Simulation summary

- ordered MoSe0.25Te1.75 (#156), biaxially strained by -2.4% in the (0001) plane: r2SCAN+rVV10 (remark: doubtful: two programs disagree under rev-vdW-DF2) direction-averaged hole mass m_h (harmonic mean) 1.070 mₑ